1. Sn₅GeSe₆ (C2/m): r²SCAN+rVV10 elastic stiffness C46 23.4 GPa
2. MgBa₂F₆ (P2₁/c): r²SCAN abs(C_Q) for Mg 3.67 MHz, Mg NQR frequency ν_NQR (highest line) 1.05 MHz
3. NbIr8 (I4/mmm): r²SCAN CIE 1976 lightness 85, colour parameter a* 2, b* coordinate in CIELAB colour space -3, CIELAB chroma C* 3
4. Bi₂NiZr₆ (P-62m): r²SCAN mean net atomic charge of Zr from Bader analysis 0.93 e, mean net atomic charge of Ni from Bader analysis -2.18 e, mean net atomic charge of Bi from Bader analysis -1.70 e
5. GaIn₄Ag (I4/mcm): r²SCAN electric field gradient V_zz at Ag -0.66 ×10²¹ V/m², electric field gradient asymmetry η at the silver nucleus 0.00, electric field gradient V_zz at In -0.90 ×10²¹ V/m², electric field gradient asymmetry η at the indium nucleus 0.68, abs(C_Q) for In 16.7 MHz, In NQR frequency ν_NQR (highest line) 2.68 MHz
6. ZnRh₆Sc₅ (Immm): r²SCAN ω_p 4.05 eV, root mean square (RMS) electron velocity on the Fermi surface 5.94 ×10⁵ m/s, resistivity–mean free path product (ρλ) 19.4 ×10⁻¹⁶ Ω m², ω_p,min 3.72 eV, ω_p,max 4.46 eV, resistivity scaling figure of merit ρλ for the best axis 17.1 ×10⁻¹⁶ Ω m²
7. AsN₂H₆ (P-1): r²SCAN + spin-orbit coupling spin-splitting energy ΔE (VB) 0.00 meV, valence-band spin-splitting constant 0.00 eV Å, magnitude of the conduction-band spin splitting 0.00 meV, SOC-induced spin-splitting parameter α (conduction band) 0.00 eV Å
8. In₂Mg₆Sr (P4/mmm): r²SCAN K_0 39 GPa
9. W₉C₄ (R32): r²SCAN average QTAIM atomic volume of W 14.4 Å3, average QTAIM atomic volume of C 9.1 Å3
10. triamminetrichlororhodium(III) (P2₁/m): r²SCAN+rVV10 density ρ 2.54 g/cm³
11. Ga₃InY₃ (C2/m): r²SCAN electric field gradient V_zz at In 6.03 ×10²¹ V/m², electric field gradient asymmetry η at the indium nucleus 0.90, abs(C_Q) for In 113 MHz, In NQR frequency ν_NQR (highest line) 17.5 MHz
12. CuBa₃Sb₂O₉ (C2/m): r²SCAN (remark: elastically unstable) elastic stiffness C46 64.3 GPa